Calculated properties

Formula	Theory	Remark	Upper limit of log10 k∞ (k∞ in s⁻¹) at 200 °C	Upper limit of log10 k∞ (k∞ in s⁻¹) at 300 °C	Upper limit of log10 k∞ (k∞ in s⁻¹) at 400 °C
gas-phase reaction AlMe(OMe)2 → AlMe(OMe) + OMe	a collision-limit estimate on ωB97M-V//PBE0-D3(BJ)	not checked against measurements	-34.5	-25.2	-18.7
the gas-phase reaction Fe(iPrCp)2 → Fe(iPrCp) + iPrCp	a collision-limit estimate on PBE0-D3(BJ)	not checked against measurements; a ground state's spin is unsure	-18.8	-11.4	-6.2
the gas-phase reaction IrH(PF3)4 → Ir(PF3)4 + H	a collision-limit estimate on r2SCAN-D4//PBE0-D3(BJ)	not checked against measurements	-19.0	-12.5	-7.9
the gas-phase reaction Cr(CO)5(PEt3) → Cr(CO)5 + PEt3	a collision-limit estimate on ωB97M(2)//PBE0-D3(BJ)	not checked against measurements	-6.2	-1.6	1.6